Simulation summary

## ZrVAs2Cl2 in Pm, sheet, 1 layer
LDA results
remark: doubtful: it includes the strain energy of another functional's geometry
formation energy: -0.76 eV/atom